YAgAl intermetallic [P3m1], substitutional magnesium impurity at the silver site (Mg_Ag), 1/18 substitution by HSEsol → density of states within about 0.4 eV of the Fermi level 0.400 states/eV per atom
BaAuGe (barium gold germanide) [P213] by HSE06 → density of states within about 0.4 eV of the Fermi level 0.394 states/eV per atom
Fe6GaAl intermetallic [P4/mmm], substitutional germanium impurity at the aluminum site (Ge_Al), 1/4 substitution by PBEsol+DMFT → largest lasting moment of a d shell in the paramagnet 1.760 μB, largest instantaneous moment of a d shell 2.312 μB
Ta2WC3 (tantalum tungsten carbide) [I4/mmm], (001) face, film thickness 6.6 Å by HSE03 (remark: doubtful: it includes the strain energy of another functional's geometry) → surface energy 1.51 J/m²
ZrCoGa intermetallic [P-62m], (10-10) face, film thickness 13.9 Å by r2SCAN → mean distance to the nearest neighbour 2.498 Å, distance between the film's outermost nuclei 12.15 Å, shortest distance between two atoms 2.387 Å
Ag2Al intermetallic [P21/m] by HSE06 → density of states within about 0.2 eV of the Fermi level 0.209 states/eV per atom
GaAl2N2P [P3m1], substitutional magnesium impurity at the aluminum site (Mg_Al) (site 3 of 4), 1/16 substitution by MS0 → density of states within about 0.4 eV of the Fermi level 0.052 states/eV per atom
hexagonal GaTe [P63/mmc], substitutional iron impurity at the tellurium site (Fe_Te), 1/16 substitution by r2SCAN+rVV10 (remark: doubtful: it includes the strain energy of another functional's geometry) → substitution energy 3.90 eV